amorphous In-Ga-Zn-O (In:Ga:Zn = 1:2:1), Zn atom (neighbours O at 1.93, 1.98, 2.02 and 2.04 Å; nearest metal Ga at 2.82 Å; 3.84 Å from the defect) at an O vacancy (charge +1; the missing O was bonded to 1 In and 2 Ga; nearest metals Ga at 1.6 Å, Ga at 2.8 Å, In at 2.8 Å, In at 2.9 Å and Zn at 3.2 Å) by HSE06 on r²SCAN geometries (remark: a learned potential made the glass; this form is never the stable one in HSE06) => s-orbital spin population in the atom's PAW sphere 0.003 electrons, α minus β p-electron population in the atom's PAW sphere 0.000 electrons, d-orbital spin population in the atom's PAW sphere 0.002 electrons